{"compound": "MoSb2", "space_group": "Pnnm, orthorhombic", "method": "PBEsol", "longest distance from Sb to its first shell of neighbours [Å]": 3.168}
{"compound": "InGa3As2Sb2", "space_group": "Pm, monoclinic", "system": "under biaxial strain of -1% in the (001) plane", "method": "PBEsol", "longest distance from Sb to its first shell of neighbours [Å]": 2.780, "strain normal to the (001) plane [%]": 0.645}